Computed values

When the second intermediate in the aqueous cleavage of the Si-Si bond of Si(SiH3)(OH)F-SiH3 (a cluster model of silicon) by HF2⁻ (3 further explicit waters, etchant at 1 mol/L, associative path; at this point: with the bond broken and a new group on the center) is calculated with B3LYP-D4/C-PCM, the interatomic distance r(Si-Si) for the bond to the departing group is 4.931 Å. We ran B3LYP-D4/C-PCM on the second intermediate in the aqueous cleavage of the Si-Si bond of Si(OH)3-SiH3 (a cluster model of silicon) by NH3 (3 further explicit waters, etchant at 1 mol/L, associative path; at this point: with the bond broken and a new group on the center) and found that its interatomic distance r(Si-Si) for the bond to the departing group is 4.109 Å, its silicon–nitrogen distance in the new bond is 1.837 Å and its angle of the new bond relative to the bond to the leaving group is 71 deg. We ran B3LYP-D4/C-PCM on aqueous SiH3-SiH3 (pre-attack state, target bond denoted by the dash) and found that its interatomic distance r(Si-Si) for the bond to the departing group is 2.348 Å. When the first transition state in the aqueous cleavage of the Si-Si bond of Si(OH)F-Si on an edge of a ten-atom cage cut from silicon and capped with H, as on a (100) face (a cluster model of silicon) by HF2⁻ (3 further explicit waters, etchant at 1 mol/L, associative path; at this point: Si-F forms) is calculated with B3LYP-D4/C-PCM, the interatomic distance r(Si-Si) for the bond to the departing group is 2.349 Å, the imag. freq. (abs. value) is 95 cm-1, the Si-F distance (forming bond) is 2.373 Å and the angle between the incoming and leaving groups at the reaction center is 80 deg. We ran B3LYP-D4/C-PCM on the first transition state in the aqueous cleavage of the Si-Si bond of Si(OH)3-SiH3 (a cluster model of silicon) by HF with acetic acid (3 further explicit waters, etchant at 1 mol/L, its parts already together, associative path; at this point: Si-F forms) and found that its interatomic distance r(Si-Si) for the bond to the departing group is 2.330 Å, its imag. freq. (abs. value) is 118 cm-1, its Si-F distance (forming bond) is 2.323 Å and its angle between the incoming and leaving groups at the reaction center is 75 deg. We ran B3LYP-D4/C-PCM on the intermediate in the aqueous cleavage of the Si-Si bond of Si(OH)3-SiH3 (a cluster model of silicon) by water (helped by H3PO4) (3 further explicit waters, etchant at 1 mol/L, associative path; at this point: adduct) and found that its interatomic distance r(Si-Si) for the bond to the departing group is 2.442 Å. When the aqueous species Si(OH)₂F–SiH₃ (pre-attack state, target bond denoted by the dash) is calculated with B3LYP-D4/C-PCM, the interatomic distance r(Si-Si) for the bond to the departing group is 2.335 Å. We ran B3LYP-D4/C-PCM on the second intermediate in the aqueous cleavage of the Si-Si bond of SiH(GeH3)2-SiH3 (a cluster model of SiGe) by HF2⁻ (3 further explicit waters, etchant at 1 mol/L, associative path; at this point: with the bond broken and a new group on the center) and found that its interatomic distance r(Si-Si) for the bond to the departing group is 3.540 Å, its silicon–fluorine distance in the new bond is 1.678 Å and its angle of the new bond relative to the bond to the leaving group is 158 deg. When the intermediate in the aqueous cleavage of the Si-Si bond of SiH-Si across the dimer of a nine-atom cage cut from Si(100) and capped with H (a cluster model of silicon) by HF (3 further explicit waters, etchant at 1 mol/L, direct path with no adduct; at this point: with the bond broken and a new group on the center) is calculated with B3LYP-D4/C-PCM, the interatomic distance r(Si-Si) for the bond to the departing group is 4.968 Å, the silicon–fluorine distance in the new bond is 1.665 Å and the angle of the new bond relative to the bond to the leaving group is 113 deg. When aqueous SiH(OH)-Si on an edge of a ten-atom cage cut from silicon and capped with H, as on a (100) face (pre-attack state, target bond denoted by the dash) is calculated with B3LYP-D4/C-PCM, the interatomic distance r(Si-Si) for the bond to the departing group is 2.351 Å. We ran B3LYP-D4/C-PCM on the second transition state in the aqueous oxidation of the Si-Si bond of Si(OSiH3)(SiH3)(OH)-SiH3 (a cluster model of silicon with oxygen) by H2O2 (3 further explicit waters, etchant at 1 mol/L, multistep oxidation; at this point: Si-O forms, Si-Si breaks, O-O breaks and 3 H transfers) and found that its interatomic distance r(Si-Si) for the bond to the departing group is 2.464 Å and its imag. freq. (abs. value) is 405 cm-1. When aqueous Si(OH)-Si across the dimer of a nine-atom cage cut from Si(100) and capped with H (before any attack on the bond shown by the dash) is calculated with B3LYP-D4/C-PCM, the interatomic distance r(Si-Si) for the bond to the departing group is 2.385 Å. When the first intermediate in the aqueous cleavage of the Si-Si bond of SiH2(OH)-Si(OH)3 (a cluster model of silicon) by OH⁻ (3 further explicit waters, etchant at 1 mol/L, associative path; at this point: adduct) is calculated with B3LYP-D4/C-PCM, the interatomic distance r(Si-Si) for the bond to the departing group is 2.368 Å. When the intermediate in the aqueous oxidation of the Si-Si bond of SiH2-Si on an edge of a ten-atom cage cut from silicon and capped with H, as on a (100) face (a cluster model of silicon) by H2O2 (3 further explicit waters, etchant at 1 mol/L, multistep oxidation; at this point: with the bond whole) is calculated with B3LYP-D4/C-PCM, the interatomic distance r(Si-Si) for the bond to the departing group is 2.359 Å. When the first intermediate in the aqueous cleavage of the Si-Si bond of Si(SiH3)2(OH)-SiH3 (a cluster model of silicon) by HF2⁻ (2 further explicit waters, etchant at 1 mol/L, associative path; at this point: adduct) is calculated with B3LYP-D4/C-PCM, the interatomic distance r(Si-Si) for the bond to the departing group is 2.350 Å, the silicon–fluorine distance in the new bond is 1.891 Å and the angle of the new bond relative to the bond to the leaving group is 86 deg. When the second intermediate in the aqueous cleavage of the Si-Si bond of SiH(OSiH3)2-SiH3 (a cluster model of silicon's native oxide) by water (3 further explicit waters, in pure water, associative path; at this point: with the bond broken and a new group on the center) is calculated with B3LYP-D4/C-PCM, the interatomic distance r(Si-Si) for the bond to the departing group is 4.134 Å. We ran B3LYP-D4/C-PCM on the second transition state in the aqueous cleavage of the Si-Si bond of SiH(SiH3)2-SiH3 (a cluster model of silicon) by HF2⁻ (3 further explicit waters, etchant at 1 mol/L, associative path; at this point: Si-Si breaks and H transfer) and found that its interatomic distance r(Si-Si) for the bond to the departing group is 3.415 Å and its imag. freq. (abs. value) is 169 cm-1. When the gas-phase silylation SiH(N(CH3)2)3 + SiH4 → CH3N(CH3)Si(N(CH3)2)(SiH3)N(CH3)CH3 + H2 is calculated with ωB97X-D3(BJ), the Si-Si distance (new bond in the first product) is 2.34 Å, the Si-Si Mayer bond order (new bond in the first product) is 0.95, the Si Hirshfeld charge (reaction site, first product) is 0.35 e, the r(H-H) for the newly formed bond in product 2 is 0.76 Å and the Mayer bond order of the new H-H bond in the second product is 1.00. We ran B3LYP-D4/C-PCM on the first intermediate in the aqueous cleavage of the Si-Si bond of SiHF-Si on an edge of a ten-atom cage cut from silicon and capped with H, as on a (100) face (a cluster model of silicon) by water (3 further explicit waters, in pure water, associative path; at this point: adduct) and found that its interatomic distance r(Si-Si) for the bond to the departing group is 2.358 Å, its silicon–oxygen distance in the new bond is 1.740 Å and its angle of the new bond relative to the bond to the leaving group is 121 deg. When the third transition state in the aqueous cleavage of the Si-Si bond of Si(OH)-Si under the dimer of a nine-atom cage cut from Si(100) and capped with H (a cluster model of silicon) by OH⁻ (3 further explicit waters, etchant at 1 mol/L, associative path; at this point: H transfer) is calculated with B3LYP-D4/C-PCM, the interatomic distance r(Si-Si) for the bond to the departing group is 3.942 Å and the imag. freq. (abs. value) is 1006 cm-1. We ran B3LYP-D4/C-PCM on the first transition state in the aqueous cleavage of the Si-Si bond of Si(OH)3-SiH2OH (a cluster model of silicon) by HF2⁻ (3 further explicit waters, etchant at 1 mol/L, associative path; at this point: Si-F forms and H transfer) and found that its interatomic distance r(Si-Si) for the bond to the departing group is 2.330 Å, its imag. freq. (abs. value) is 116 cm-1, its Si-F distance (forming bond) is 2.206 Å and its angle between the incoming and leaving groups at the reaction center is 73 deg. When the second transition state in the aqueous oxidation of the Si-Si bond of Si(SiH3)3-SiH3 (a cluster model of silicon) by H2O2 (3 further explicit waters, etchant at 1 mol/L, multistep oxidation; at this point: Si-O forms, Si-Si breaks, O-O breaks and H transfer) is calculated with B3LYP-D4/C-PCM, the interatomic distance r(Si-Si) for the bond to the departing group is 2.463 Å, the imag. freq. (abs. value) is 483 cm-1, the Si-O distance (forming bond) is 2.573 Å and the angle between the incoming and leaving groups at the reaction center is 42 deg. We ran B3LYP-D4/C-PCM on the second transition state in the aqueous cleavage of the Si-Si bond of SiH(OH)2-SiH3 (a cluster model of silicon) by F⁻ (3 further explicit waters, etchant at 1 mol/L, associative path; at this point: Si-Si breaks and H transfer) and found that its interatomic distance r(Si-Si) for the bond to the departing group is 3.343 Å and its imag. freq. (abs. value) is 89 cm-1. We ran B3LYP-D4/C-PCM on the first transition state in the aqueous cleavage of the Si-Si bond of Si(SiH3)(SnH3)(OH)-SiH3 (a cluster model of SiGeSn) by F⁻ (3 further explicit waters, etchant at 1 mol/L, associative path; at this point: Si-F forms) and found that its interatomic distance r(Si-Si) for the bond to the departing group is 2.346 Å, its imag. freq. (abs. value) is 116 cm-1, its Si-F distance (forming bond) is 2.173 Å and its angle between the incoming and leaving groups at the reaction center is 80 deg. We ran B3LYP-D4/C-PCM on the third transition state in the aqueous cleavage of the Si-Si bond of SiH2(SiH3)-SiH3 (a cluster model of silicon) by water (helped by NH3) (3 further explicit waters, etchant at 1 mol/L, associative path; at this point: H transfer) and found that its interatomic distance r(Si-Si) for the bond to the departing group is 4.166 Å and its imag. freq. (abs. value) is 722 cm-1. We ran B3LYP-D4/C-PCM on the first intermediate in the aqueous cleavage of the Si-Si bond of Si(OH)2F-SiH3 (a cluster model of silicon) by OH⁻ (3 further explicit waters, etchant at 1 mol/L, associative path; at this point: adduct) and found that its interatomic distance r(Si-Si) for the bond to the departing group is 2.355 Å. We ran B3LYP-D4/C-PCM on the third transition state in the aqueous cleavage of the Si-Si bond of Si(OH)3-SiH3 (a cluster model of silicon) by OH⁻ (6 further explicit waters, etchant at 1 mol/L, associative path; at this point: H transfer) and found that its interatomic distance r(Si-Si) for the bond to the departing group is 4.062 Å and its imag. freq. (abs. value) is 981 cm-1. We ran B3LYP-D4/C-PCM on the intermediate in the aqueous cleavage of the Si-Si bond of Si(SiH3)2(OH)-SiH3 (a cluster model of silicon) by HF (3 further explicit waters, etchant at 1 mol/L, associative path; at this point: adduct) and found that its interatomic distance r(Si-Si) for the bond to the departing group is 2.351 Å, its silicon–fluorine distance in the new bond is 1.847 Å and its angle of the new bond relative to the bond to the leaving group is 87 deg. When the third transition state in the aqueous cleavage of the Si-Si bond of Si(SiH3)2F-SiH3 (a cluster model of silicon) by F⁻ (3 further explicit waters, etchant at 1 mol/L, associative path; at this point: Si-O forms and H transfer) is calculated with B3LYP-D4/C-PCM, the interatomic distance r(Si-Si) for the bond to the departing group is 4.384 Å, the imag. freq. (abs. value) is 238 cm-1, the Si-O distance (forming bond) is 2.141 Å and the angle between the incoming and leaving groups at the reaction center is 41 deg. We ran B3LYP-D4/C-PCM on the intermediate in the aqueous oxidation of the Si-Si bond of SiHF-Si on an edge of a ten-atom cage cut from silicon and capped with H, as on a (100) face (a cluster model of silicon) by peracetic acid (3 further explicit waters, etchant at 1 mol/L, multistep oxidation; at this point: adduct) and found that its interatomic distance r(Si-Si) for the bond to the departing group is 2.366 Å, its silicon–oxygen distance in the new bond is 1.993 Å and its angle of the new bond relative to the bond to the leaving group is 82 deg. We ran B3LYP-D4/C-PCM on the intermediate in the aqueous cleavage of the Si-Si bond of Si(OH)-Si under the dimer of a nine-atom cage cut from Si(100) and capped with H (a cluster model of silicon) by water (3 further explicit waters, in pure water, direct path with no adduct; at this point: with the bond broken and a new group on the center) and found that its interatomic distance r(Si-Si) for the bond to the departing group is 4.075 Å. When the second transition state in the aqueous cleavage of the Si-Si bond of Si(OH)3-SiH3 (a cluster model of silicon) by HF (2 further explicit waters, etchant at 1 mol/L, associative path; at this point: Si-Si breaks and 2 H transfers) is calculated with B3LYP-D4/C-PCM, the interatomic distance r(Si-Si) for the bond to the departing group is 3.402 Å and the imag. freq. (abs. value) is 101 cm-1.